{"formula": "Mg4GaSn3", "sg": "Pmm2, #25", "xc": "r²SCAN", "mean Bader basin volume V_Bader of Mg [Å3]": 7.9, "mean Bader basin volume V_Bader of Ga [Å3]": 34.5, "mean Bader basin volume V_Bader of Sn [Å3]": 41.5}